DFT results

crystal  space group  method  remark  ΔH_mix relative to Na2CO3 (C2/m) and Li2CO3 (C2/m) [meV atom⁻¹]
monoclinic NaLi3C2O6  C2/m  RPBE+D3  doubtful: it includes the strain energy of another functional's geometry  53.80